DFT results

With r²SCAN+rVV10, we obtain for ZnSiAsP (Cc, #9) (temperature: 300) a lattice thermal conductivity in its best direction at 300 K by the Boltzmann equation in r2SCAN of 24.74 W/(m K), a mean lattice thermal conductivity with one isotope of each element at 300 K by the Boltzmann equation in r2SCAN of 24.18 W/(m K), a share of the heat-carrying phonons' scattering that is by four-phonon collisions at 300 K by the Boltzmann equation in r2SCAN of 6.4 %, a free path beyond which half of the heat is carried at 300 K by the Boltzmann equation in r2SCAN of 391.0 nm, a lattice thermal conductivity along a at 300 K by the Boltzmann equation in r2SCAN of 23.75 W/(m K) and a lattice thermal conductivity along b at 300 K by the Boltzmann equation in r2SCAN of 21.93 W/(m K).
With DFT-r2SCAN, we obtain for GePN<sub>3</sub> (Cc, #9) a shear modulus of 93 GPa and a Young's modulus of 221 GPa.